We ran SevenNet-l3i5+D3(BJ) (machine-learned potential) on In2GaAlS6 (space group R3) and found that its energy of formation is -0.76 eV per atom.
We ran PBE on PtNiCu (space group P3m1, no. 156) and found that its energy of formation is -0.03 eV per atom.
When stannic sulfide (space group I-42d, no. 122) is calculated with PBE (remark: doubtful: it relaxed to a cell whose proportions differ from the given one's by over 8%), the energy of formation is -0.32 eV per atom. As measured, SnS2 (P-3m1) has a formation enthalpy of -40 kcal/mol (298 K).
When In2Al2P3As (space group Pm, no. 6) is calculated with PBEsol, the energy of formation is -0.34 eV per atom.
We ran PBE+U on Na2ZnMnF7 (space group Imma, no. 74) and found that its energy of formation is -2.83 eV per atom.
We ran SCAN on HfPtSe4 (space group P2/m) (remark: doubtful: it includes the strain energy of another functional's geometry) and found that its energy of formation is -0.89 eV per atom.
We ran LDA on GeBi3SbTe7 (space group P3m1) (remark: doubtful: it includes the strain energy of another functional's geometry) and found that its energy of formation is -0.15 eV per atom.
When CoNiSn (space group P3m1, no. 156) is calculated with rSCAN (remark: doubtful: it includes the strain energy of another functional's geometry), the energy of formation is 0.05 eV per atom.